DFT results

Ta2C [Pnnm] by DFT-r2SCAN => L* 75, CIELAB a* 2, b* coordinate in CIELAB colour space 1, C* 2
RhAu8 [I4/mmm] by DFT-r2SCAN => L* 83, CIELAB a* 3, b* coordinate in CIELAB colour space 6, C* 7
Y3MgRhIr2Sn2 [Amm2] by DFT-r2SCAN => L* 75, CIELAB a* -1, b* coordinate in CIELAB colour space -3, C* 3
Hf2V2GeSi [P4mm] by DFT-r2SCAN => L* 79, CIELAB a* 0.00, b* coordinate in CIELAB colour space 2, C* 2
Zr5Sn [Cmmm] by DFT-r2SCAN => L* 78, CIELAB a* -1, b* coordinate in CIELAB colour space -3, C* 3
Sc5IrAg4 [P4/mmm] by DFT-r2SCAN => L* 67, CIELAB a* 10, b* coordinate in CIELAB colour space 3, C* 10
Sc11Ir4 [Fm-3m] by DFT-r2SCAN => L* 73, CIELAB a* 0.00, b* coordinate in CIELAB colour space 0.00, C* 0.00
Tl4Br3F2 [C2/m] by r2SCAN+rVV10 => L* 41, CIELAB a* 11, b* coordinate in CIELAB colour space 5, C* 12